First-principles data

compound, symmetry, case, method, remark, highest optical phonon frequency at Γ [1/cm]
cubic RuLiZn₂, Fm-3m, -, PET-MAD-S 1.6 (machine-learned potential), without LO-TO splitting, 402
cubic PdAg₇, Fm-3m, -, DFT-PBEsol, without LO-TO splitting, 188
CsAgO2, C2/c, -, r2SCAN+D3(BJ), without LO-TO splitting, 595
orthorhombic zinc diarsenide (ZnAs₂), Pna2₁, keeping the ZnP₂ lattice, DFT-r2SCAN, without LO-TO splitting, 352
rhombohedral RuIr₄, R-3m, -, DFT-r2SCAN, without LO-TO splitting, 220
CsPbBr3, R-3c, "+3% biaxial strain in the (0001) plane, other dimensions held", DFT-HSE06, without LO-TO splitting, 141
tetragonal K₂MgSiTe₄, I-4, -, PET-MAD-S 1.6 (machine-learned potential), without LO-TO splitting, 351
cubic ZrNbAl₄, F-43m, +1% (001) biaxial strain, PET-OMat-S (machine-learned potential), without LO-TO splitting, 494